DFT results

PET-MAD-S 1.6 (machine-learned potential) predicts that SrCuAsF [P4/nmm, No. 129] has a minimum optical phonon frequency ω_min at the Γ point (imaginary modes negative) of 75.67 cm⁻¹.

LDA predicts that a neutral vacant P site (site 6 of 6) in InAl₃B₂P₆ [P3m1, No. 156] (36 atoms/cell) has a net spin magnetisation per cell of 0.984 μ_B and a maximum site-projected spin moment of 0.118 μ_B.

PBEsol+DMFT predicts that KTcCl₃ [Cc, No. 9] has a largest local d moment surviving at long times in the paramagnet of 0.000 μ_B and an instantaneous d-shell moment (maximum over sites) of 1.530 μ_B.

PET-OMat-S (machine-learned potential) gives the (0 0 1) face of RbAgS₃ [C2/c, No. 15] (14.0 Å slab) a surface energy γ of 0.07 J m-2.

r²SCAN gives MgGa₂SeSTe₂ [P1, No. 1] a transverse wave speed c_T in a polycrystalline solid of 2.057 km/s and an elastic-constant Debye temperature T_D of 223.8 K.

GGA-PBEsol predicts that In₃TaO₄ [Imm2, No. 44] (remark: doubtful) has a m_e* of 0.43 m0.

HSE06 gives a neutral Cd-on-Zn antisite in BeCdZnTe₃ [P3m1, No. 156] (24 atoms/cell) an average outward breathing displacement of the defect's nearest neighbours of 0.123 angstrom and a largest host-atom relaxation distance of 0.214 angstrom.

WC predicts that TaNbNi₂Si₂ [Pmn2₁, No. 31] (remark: doubtful: it includes the strain energy of another functional's geometry) has an alloy formation enthalpy from the Pnma parent compounds NbNiSi and TaNiSi of -1.309 meV per atom.

optB86b-vdW gives a 2D sheet of Mo₄ReS₈Se₂ [Cm, No. 8] (2L) (remark: doubtful: the average over energy may be far from the value at the Fermi level itself, and can even change the other way) a density of states within about 0.2 eV of the Fermi energy of 0.527 states/eV per atom.

r2SCAN+D3(BJ) gives the (100) surface of InGa2Al2P5 [I-4m2] (5.9 Å film) an ionisation energy of 5.46 eV.

LDA gives Zr incorporated on the Ca sublattice in Ca₂MnNi₃As₄ [C222, No. 21] (1-in-6 replacement) a density of states within about 0.4 eV of the Fermi energy of 0.473 states/eV per atom, a spin polarization ratio near the Fermi energy of -5.42 %, a net spin magnetisation per cell of 10.94 μ_B and a maximum site-projected spin moment of 3.756 μ_B.

SCAN+rVV10 predicts that Ba3FeN3 [P63/m] has a density of states within about 0.4 eV of the Fermi energy of 0.150 states/eV per atom and a maximum site-projected spin moment of 1.684 μ_B.

LDA gives the (11-20) face of ScAl₂ [P6/mmm, No. 191] (13.4 Å slab) a work function of 4.19 eV.

GGA-PBEsol predicts that LaPt4Zn2Al [R-3m] has a density of states within about 0.2 eV of the Fermi energy of 0.448 states/eV per atom, a modulus of rigidity (Hill average) of 36.70 GPa, a polycrystalline Young's modulus (Hill) of 101.2 GPa, an elastic tensor component C11 of 221.8 GPa, an elastic tensor component C12 of 131.7 GPa and an elastic tensor component C13 of 96.00 GPa.

GGA-PBEsol gives the (11-20) face of MgPbF₆ [R-3, No. 148] (8.0 Å slab) a calculated bandgap of 2.65 eV.

MS-B86bl predicts that a sheet of Cr2PdTe6 [P-31m] (1 layer) (remark: doubtful: it includes the strain energy of another functional's geometry) has an E_f of -0.32 eV atom⁻¹.

LDA gives the (10-10) face of In₂AlAs₃ [P6₃mc, No. 186] (3.6 Å slab) a CBM depth below vacuum of 3.65 eV.

r2SCAN+SOC gives Cd incorporated on the Sn sublattice in Pd₅SnGe [P4/mmm, No. 123] (1-in-4 replacement) (remark: doubtful: it includes the strain energy of another functional's geometry) a substitution energy of 0.57 eV.

HSE06 predicts that a (110) thin film of K₂NiO₂ (ca. 11 Å thick, outermost nickel exchanged for cobalt) has a total magnetic moment per atom of 0.50 μ_B/atom.

GGA-PBEsol predicts that the (101) surface of CuGa2Te4 [I-42m] (15.5 Å film) has a surface energy γ of 0.44 J m-2.

HSE06 predicts that Ti₄Mo₃ [Cm, No. 8] (remark: doubtful: it includes the strain energy of another functional's geometry) has an E_f of -0.05 eV atom⁻¹.

HSEsol gives a neutral Al vacancy (2-fold site) in RuAl5 [I4/mcm] (24-atom cell) a density of states within about 0.4 eV of the Fermi energy of 0.375 states/eV per atom.

optPBE-vdW gives Ga incorporated on the Sn sublattice in Ba₅In₂Sn [Fmmm, No. 69] (1-in-4 replacement) a substitution energy of 1.13 eV.

LDA predicts that Be incorporated on the Mg sublattice in RbNaMg₂Bi₂ [P4mm, No. 99] (1-in-8 replacement) (remark: doubtful: it includes the strain energy of another functional's geometry) has a substitution energy of 1.63 eV.

GAM gives Na incorporated on the Au sublattice in A15 Ti₃Au (1-in-8 replacement) a density of states within about 0.4 eV of the Fermi energy of 1.277 states/eV per atom.

GGA-PBEsol predicts that a neutral vacant Ga site (4-fold site) in ZnGa₅O₈ [I-4m2, No. 119] (pure-element reservoirs, 28-atom supercell) (remark: doubtful: it relaxed to a cell whose proportions differ from the given one's by over 8%) has an E_f of 1.81 eV.

r²SCAN gives Fe incorporated on the Ca sublattice in davemaoite (CaSiO₃) [Pm-3m, No. 221] (1-in-8 replacement) (remark: doubtful: the cell's symmetry or starting geometry may have kept it from a lower structure) a mean distance between the dopant and its 12 nearest neighbours of 2.505 angstrom.

GGA-PBEsol predicts that vanadium incorporated on the Ti sublattice (12-fold site) in Ti₆MnP₂ [P31m, No. 157] (1-in-18 replacement) has a substitution energy of 0.06 eV.

r²SCAN gives the (0001) face of Ru₄Rh₃ [P6₃/m, No. 176] (4.3 Å slab) a ⟨d_NN⟩ of 2.519 angstrom, a vertical distance between the film's topmost and bottommost nuclei of 2.138 angstrom and a separation of the closest pair of atoms of 2.495 angstrom.

GGA-PBEsol predicts that Hg incorporated on the In sublattice in CoPdAu₂In [P3m1, No. 156] (1-in-6 replacement) has a density of states within about 0.4 eV of the Fermi energy of 0.948 states/eV per atom, a net spin magnetisation per cell of 0.059 μ_B and a maximum site-projected spin moment of 1.890 μ_B.

SOGGA gives the (1 0 0) face of NiS₂ [Pnnm, No. 58] (4.5 Å slab) (remark: doubtful: it includes the strain energy of another functional's geometry) a surface energy γ of 0.87 J m-2.

rMS-RPBEl predicts that Sb incorporated on the P sublattice in Ga₂AlN₂P [P6₃mc, No. 186] (1-in-6 replacement) has a density of states within about 0.4 eV of the Fermi energy of 0.072 states/eV per atom.